Computed values

PBE0 run on tetragonal Mg2NaAlSe4 (I-42m), in the unit cell of Mg2AgAlSe4 finished: calculated Eg^dir = 4.510 eV
Hartree-Fock run on monoclinic Hg5ZnS4TeSe (Pm) (remark: doubtful) finished: calculated Eg^dir = 5.652 eV
DFT-PBEsol run on monoclinic AlGaPSb (Pm) (remark: doubtful: the gap is so narrow that the bands may be crossed or inverted) finished: calculated Eg^dir = 0.040 eV
HSEsol+SOC run on monoclinic Cu2ZnGeS2Te2 (C2), +2.4% (001) biaxial strain, out-of-plane dimension fixed finished: calculated Eg^dir = 0.805 eV
DFT-HSE06 run on monoclinic SrAg2GeS3Se (P21) finished: calculated Eg^dir = 1.341 eV
GLLB-SC run on orthorhombic iron disilicide (FeSi2) (Cmce), biaxial ε∥ = +3%, (100) plane finished: calculated Eg^dir = 1.211 eV; vs measured: unstrained FeSi2 (β, Cmce): smallest direct gap = 0.89 eV (85 K, optical measurements)
DFT-HSE06 run on orthorhombic Ag2SbScSe4 (Ama2), in the unit cell of Ag2SbGaSe4 finished: calculated Eg^dir = 1.137 eV
DFT (LDA) run on hexagonal BaP (P-6m2) finished: calculated Eg^dir = 0.300 eV
TM run on LuYO4 (Cm) finished: calculated Eg^dir = 3.988 eV
DFT-HSE06 run on trigonal InAl6BN8 (P3m1) finished: calculated Eg^dir = 2.578 eV, reciprocal of the direction-averaged inverse hole effective mass = 0.785 mₑ
DFT (LDA) run on tetragonal CdHgSi2P4 (I-4) finished: calculated Eg^dir = 1.289 eV
DFT-HSE06 run on tetragonal Ga3NAs2 (I-4m2), biaxial ε∥ = -0.8%, (001) plane finished: calculated Eg^dir = 0.202 eV
DFT-HSE06 run on HgZnSi2O6 (P3m1) finished: calculated Eg^dir = 1.091 eV, median ħω of optical transitions = 8.338 eV
DFT-HSE06 run on NaScTe2 (R-3m) finished: calculated Eg^dir = 2.173 eV, median ħω of optical transitions = 4.644 eV
DD-r2SCANH run on Cs2SiH6 (Fm-3m) finished: calculated Eg^dir = 5.098 eV
r2SCANh run on triclinic ZrSnPt2Se8 (P1) finished: calculated Eg^dir = 1.560 eV